Computed values

We ran HSE06 with r2SCAN's spin-orbit shift on PtSSe on PdS2 and found that its calculated energy gap of PdS₂ is 2.21 eV and its calculated energy gap of PtSSe is 2.11 eV.

When the 2D heterostructure InSe/CdPSe₃ is calculated with HSE06 with r2SCAN's spin-orbit shift, the calculated energy gap of CdPSe₃ is 2.37 eV and the calculated energy gap of InSe is 2.39 eV.

When the 2D heterostructure SnSe₂/PtTeSe is calculated with HSE06 with r2SCAN's spin-orbit shift, the calculated energy gap of PtTeSe is 1.13 eV and the calculated energy gap of SnSe₂ is 1.45 eV.

We ran HSE06 with r2SCAN's spin-orbit shift on the 2D heterostructure MoSSe/Mo₀.₅W₀.₅Se₂ and found that its calculated energy gap of Mo₀.₅W₀.₅Se₂ is 1.76 eV and its calculated energy gap of MoSSe is 1.94 eV.

When the 2D heterostructure ZrS₃/Cu₂WS₄ is calculated with HSE06 with r2SCAN's spin-orbit shift, the calculated energy gap of Cu₂WS₄ is 2.48 eV and the calculated energy gap of ZrS₃ is 2.01 eV.

When the 2D heterostructure MoSe₂/ZrS₂ is calculated with HSE06 with r2SCAN's spin-orbit shift, the calculated energy gap of ZrS₂ is 1.98 eV and the calculated energy gap of MoSe₂ is 1.79 eV.

We ran HSE06 with r2SCAN's spin-orbit shift on the 2D heterostructure Mo₀.₇₅W₀.₂₅Se₂/MoSTe and found that its calculated energy gap of MoSTe is 1.49 eV and its calculated energy gap of Mo₀.₇₅W₀.₂₅Se₂ is 1.78 eV.

We ran HSE06 with r2SCAN's spin-orbit shift on TiNBr on PtSe2 and found that its calculated energy gap of PtSe₂ is 1.74 eV and its calculated energy gap of TiNBr is 1.60 eV.

When PtSeTe on MoSe2 is calculated with HSE06 with r2SCAN's spin-orbit shift, the calculated energy gap of MoSe₂ is 1.79 eV and the calculated energy gap of PtSeTe is 1.13 eV.

When the 2D heterostructure BiOBr/CdI₂ is calculated with HSE06 with r2SCAN's spin-orbit shift, the calculated energy gap of CdI₂ is 3.12 eV and the calculated energy gap of BiOBr is 3.08 eV.

We ran HSE06 with r2SCAN's spin-orbit shift on the 2D heterostructure MoTe₂/HfNCl and found that its calculated energy gap of HfNCl is 3.37 eV and its calculated energy gap of MoTe₂ is 1.37 eV.

We ran HSE06 with r2SCAN's spin-orbit shift on the 2D heterostructure MoSe₂/Mo₀.₂₅W₀.₇₅Te₂ and found that its calculated energy gap of Mo₀.₂₅W₀.₇₅Te₂ is 1.22 eV and its calculated energy gap of MoSe₂ is 1.79 eV.

When In2Se3-tet on HfNBr is calculated with HSE06 with r2SCAN's spin-orbit shift, the calculated energy gap of HfNBr is 2.97 eV and the calculated energy gap of In₂Se₃-tet is 1.50 eV.

When the 2D heterostructure ZrSe₃/BiOI is calculated with HSE06 with r2SCAN's spin-orbit shift, the calculated energy gap of BiOI is 2.01 eV and the calculated energy gap of ZrSe₃ is 1.22 eV.

We ran HSE06 with r2SCAN's spin-orbit shift on the 2D heterostructure MoSSe/WSe₂ and found that its calculated energy gap of WSe₂ is 1.72 eV and its calculated energy gap of MoSSe is 1.94 eV.

We ran HSE06 with r2SCAN's spin-orbit shift on the 2D heterostructure ZrSeS/WSSe and found that its calculated energy gap of WSSe is 1.90 eV and its calculated energy gap of ZrSeS is 1.38 eV.

When the 2D heterostructure SnSe/PtTeSe is calculated with HSE06 with r2SCAN's spin-orbit shift, the calculated energy gap of PtTeSe is 1.13 eV and the calculated energy gap of SnSe is 1.51 eV.

When the 2D heterostructure PtSeS/HfSeS is calculated with HSE06 with r2SCAN's spin-orbit shift, the calculated energy gap of HfSeS is 1.41 eV and the calculated energy gap of PtSeS is 2.11 eV.

We ran HSE06 with r2SCAN's spin-orbit shift on the 2D heterostructure TiNBr/HgI₂ and found that its calculated energy gap of HgI₂ is 2.56 eV and its calculated energy gap of TiNBr is 1.60 eV.

We ran HSE06 with r2SCAN's spin-orbit shift on the 2D heterostructure Mo₀.₂₅W₀.₇₅Te₂/ZrSeS (remark: unreliable, as it has next to no gap) and found that its calculated energy gap of ZrSeS is 1.38 eV and its calculated energy gap of Mo₀.₂₅W₀.₇₅Te₂ is 1.22 eV.

When the 2D heterostructure ZrSSe/Mo₀.₅W₀.₅Se₂ is calculated with HSE06 with r2SCAN's spin-orbit shift, the calculated energy gap of Mo₀.₅W₀.₅Se₂ is 1.76 eV and the calculated energy gap of ZrSSe is 1.38 eV.

When the 2D heterostructure PtS₂/MoSSe is calculated with HSE06 with r2SCAN's spin-orbit shift, the calculated energy gap of MoSSe is 1.94 eV and the calculated energy gap of PtS₂ is 2.62 eV.

When the 2D heterostructure PtTe₂/PtS₂ is calculated with HSE06 with r2SCAN's spin-orbit shift, the calculated energy gap of PtS₂ is 2.62 eV and the calculated energy gap of PtTe₂ is 0.646 eV.

We ran HSE06 with r2SCAN's spin-orbit shift on the 2D heterostructure PtS₂/WSSe and found that its calculated energy gap of WSSe is 1.90 eV and its calculated energy gap of PtS₂ is 2.62 eV.